Formula & Space group & Case & Theory & Remark & Result \\
\hline
amorphous GaZnO_x (Ga/Zn = 5/1) & - & O atom (neighbours Ga at 1.88 Å (which has 4 O), Ga at 1.88 Å (4 O), Ga at 1.92 Å (3 O); 2.96 Å from the defect) at an O vacancy holding one H (charge 0; as H on metal; the missing O was bonded to 2 Ga and 1 Zn; nearest metals Ga at 1.6 Å, Ga at 1.8 Å, Zn at 2.2 Å, Ga at 2.9 Å and Ga at 3.1 Å) & DFT-r2SCAN & a learned potential made the glass; it may ionize in a larger cell; this form is never the stable one in HSE06 & net s spin on the atom (in its PAW sphere) 0.007 electrons; net p spin on the atom (in its PAW sphere) 0.056 electrons \\
PtAl$_2$ & Fm-3m & vacant Al site (VAl) & DFT-PBEsol & the same calculation in r2SCAN missed its lab check on diffusion in compounds & effective formation energy (stoichiometric crystal at 300 °C) 2.18 eV \\